Computed values

substitutional fluorine impurity (F_O) in amorphous In-Ga-Zn-O of composition In:Ga:Zn = 10:1:1; HSE06 (relaxed in HSE06) (remark: a learned potential made the glass; not checked against measurements; some sites trap no further electrons; some of its traps are shallow in r2SCAN, and may ionise in a larger cell); standard deviation of the (+1/-1) charge transition level over sites 0.39 eV